First-principles data

Compound	Space group	System	Functional	Remark	Result
triclinic CuFe2As2O10H2	#2	-	r2SCAN + SOC	-	magnetocrystalline anisotropy constant 0.11 MJ/m³; magnetocrystalline anisotropy (MCA) 0.042 meV per magnetic atom
cubic Bi12YO20 (111)	#197	terminated by O (out of Bi3O7) over 3 O and, on the other side, terminated by Bi3O6 (out of Bi3O7) over 3 O	DFT-r2SCAN	-	average isotropic surface stress (positive = tensile) 0.0 N/m
triclinic BaAl2P4O14	#2	Ti_Al, in the growth that favours it most	r2SCAN with HSE06 band edges	-	formation energy with the Fermi level at midgap 0.52 eV
vertical PbBi2Te4/Bi2Te2S heterostructure of monolayers	-	-	r2SCAN+rVV10 with HSE06 band edges	this method failed a lab check: barrier for holes	E_v(Bi2Te2S) - E_v(PbBi2Te4) -0.036 eV